{"formula": "gaseous diisopropylzinc (Zn(iPr)2)", "case": "Zn atom (bonded to 2 C), isolated gas-phase molecule", "xc": "r²SCAN on r²SCAN+rVV10 geometries", "ground-state partial charge on Zn from Bader analysis [e]": 0.73, "Bader charge of Zn with the core hole (hole charge included) [e]": 1.26}
{"formula": "monoclinic InGaZnO4", "sg": "P2/m", "case": "oxygen divacancy (VO–VO), Ga and Zn ordered in rows, charge +2, on the O site with 1 Zn at 1.98 Å and 3 In at 2.15 to 2.17 Å, atom: Zn with 4 O at 1.89 to 2.09 Å, 2.2 Å from the defect", "xc": "DFT-r2SCAN", "remark": "the vacancy's electrons may be shared out unevenly", "ground-state q_Bader(Zn) [e]": 1.27, "change in Zn Bader charge relative to the perfect crystal [e]": -0.06}
{"formula": "wurtzite ZnO", "case": "N–Al defect pair (NO–AlZn), defect charge of 0", "xc": "DFT-r2SCAN", "average Bader charge of 2 Zn atoms 3.8 Å from the defect center [e]": 1.27, "average Bader charge of 2 Zn atoms 4.0 Å from the defect center [e]": 1.27}
{"formula": "zinc interstitial in hydrogenated SiCN glass, 21 at.% hydrogen", "case": "for q = +1, averaged over cells with only the lowest-energy site of each counted", "xc": "DFT-r2SCAN", "remark": "the glass is a bond-switching model; the guest binds to a flaw of the glass in some cells; charge or spin leaves the guest in some cells", "Bader charge of Zn [e]": 0.99, "total magnetic moment [Bohr magnetons]": 1}
{"formula": "bixbyite In2O3", "sg": "Ia-3", "case": "Zn–F defect pair (ZnIn–FO), charge 0, on the In site with 6 O at 2.13 to 2.23 Å, atom: Zn with 5 O at 2.04 to 2.23 Å and 1 F at 2.61 Å, part of the defect", "xc": "DFT-r2SCAN", "ground-state q_Bader(Zn) [e]": 1.35}
{"formula": "added zinc atom in amorphous silicon oxycarbide with 9% C and no H", "case": "for q = 0, averaged over cells with only the lowest-energy site of each counted", "xc": "DFT-r2SCAN", "remark": "the glass is a bond-switching model", "Bader charge of Zn [e]": 0.64, "total magnetic moment [Bohr magnetons]": 0}
{"formula": "sp²-bonded amorphous BN with a single Zn interstitial", "case": "q = 0, cell-to-cell mean", "xc": "DFT-r2SCAN", "remark": "the glass is a bond-switching model", "Bader charge of Zn in the initial-state minimum before the hop [e]": 0.81, "net spin moment at the initial site of the migration path [Bohr magnetons]": 0, "nearest-neighbour distance of Zn in the initial state of migration [Å]": 1.94, "lattice strain energy of the amorphous network before the migration jump [eV]": 1.22}
{"formula": "single Zn adatom on a defect-free, free-standing h-BN monolayer", "case": "at its adsorption site", "xc": "r²SCAN+rVV10", "Bader charge of Zn [e]": 0.02, "local magnetic moment on the Zn atom from Hirshfeld partitioning [Bohr magnetons]": 0.00, "total magnetic moment [Bohr magnetons]": 0, "shortest zinc–boron distance [Å]": 3.53, "shortest zinc–nitrogen distance [Å]": 3.54}
{"formula": "single Zn adatom on suspended monolayer 1H (trigonal prismatic) MoS2 with one Mo site occupied by Re", "case": "at its adsorption site", "xc": "r²SCAN+rVV10", "Bader charge of Zn [e]": 0.09, "shortest zinc–sulfur distance [Å]": 3.28}
{"formula": "hexagonal Co", "sg": "P6_3/mmc", "case": "decohesion at a (0001) layer of zinc atoms substituting for cobalt, 4.78 Zn atoms/nm² (1 per 4 primitive in-plane cells), charge-neutral supercell, cleavage plane between atomic layers 1.98 Å apart, Zn in the crystal prior to cleavage", "xc": "DFT-PBEsol", "Bader charge on Zn [e]": 0.15, "closest Zn-Co contact [Å]": 2.457, "μ(Zn) [Bohr magnetons]": 0.06, "dilation normal to the plane of the sheet [Å]": 0.08}
{"formula": "tetragonal TiAlN2", "sg": "I4_1/amd", "case": "Zn substitutional on Ti (ZnTi), alloy with an ordered atomic arrangement", "xc": "DFT-r2SCAN", "Bader charge on Zn [e]": 1.21, "μ(Zn) [Bohr magnetons]": 0.0, "relaxation volume ΔV_rel [Å3]": 1.0, "closest Zn-N contact [Å]": 2.11}
{"formula": "interstitially incorporated Zn in amorphous AlN", "case": "for q = +1, averaged over cells with only the lowest-energy site of each counted", "xc": "DFT-r2SCAN", "remark": "a learned potential made the glass", "Bader charge of Zn [e]": 0.50, "total magnetic moment [Bohr magnetons]": 1}